Benchmark for Zr3Au2Al (Fd-3m)

Lattice constant a. Calculations give 12.36 Å with r²SCAN. Experiment gives 12.27 Å (Ti2Ni type, sample almost single phase, X-ray powder diffraction).